Compound, Symmetry, Method, Remark, Result
Na2S3, No. 43, r²SCAN, -, hole mass (harmonic mean over directions) 2.272 m_e
RbGaF4, P4/mmm, r²SCAN, doubtful, hole mass (harmonic mean over directions) 1.504 m_e
YTlTeS, C2/m, LDA, -, hole mass (harmonic mean over directions) 0.406 m_e
Ge4S5O3, P1, HSE06, -, hole mass (harmonic mean over directions) 2.006 m_e; shear modulus (Hill average) 18.78 GPa; Young's modulus (Hill average) 43.49 GPa; highest zone-centre vibration of the computed cell 855.8 cm⁻¹; energy of mixing from GeO2 and GeS2 in the P41212 structure 58.73 meV/atom; Poisson's ratio (Hill average) 0.158
RbNa4AuP2, No. 166, r²SCAN, -, hole mass (harmonic mean over directions) 0.631 m_e
Rb4AuI2Cl, No. 10, r2SCAN+D4, doubtful, hole mass (harmonic mean over directions) 2.140 m_e
ScMoN3, No. 40, PBEsol, -, hole mass (harmonic mean over directions) 0.680 m_e; shear modulus (Hill average) 61.20 GPa; Young's modulus (Hill average) 160.8 GPa; Poisson's ratio (Hill average) 0.314; longitudinal speed of sound in a polycrystal 6.908 km/s
Sn2PtS3Se3, No. 156, r2SCAN+D3(BJ), -, hole mass (harmonic mean over directions) 1.192 m_e
ZrSn2S4Se2, No. 8, MN15-L, -, hole mass (harmonic mean over directions) 0.463 m_e
ordered Ga0.2Al0.8P0.4As0.6, No. 160, LDA, -, hole mass (harmonic mean over directions) 0.222 m_e
BaSrMgP2, No. 8, r²SCAN, -, hole mass (harmonic mean over directions) 0.585 m_e; highest zone-centre vibration of the computed cell 309.1 cm⁻¹; energy of mixing from Ba2MgP2 and Sr2MgP2 in the Cmc21 structure 9.891 meV/atom
HgYOSe, No. 5, r²SCAN, doubtful, hole mass (harmonic mean over directions) 0.775 m_e; shear modulus (Hill average) 22.53 GPa; Young's modulus (Hill average) 56.99 GPa; Poisson's ratio (Hill average) 0.265; longitudinal speed of sound in a polycrystal 3.088 km/s
ordered KSi0.5Ge0.5H3, No. 6, PBEsol+D3, -, hole mass (harmonic mean over directions) 2.551 m_e
NaPtPO4, No. 140, r2SCAN+D3(BJ)-ATM, doubtful, hole mass (harmonic mean over directions) 4.693 m_e
PbLaLiSeTe2, No. 63, PBEsol, -, hole mass (harmonic mean over directions) 0.652 m_e
MgCdZnSe3, No. 8, mTASK, -, hole mass (harmonic mean over directions) 0.499 m_e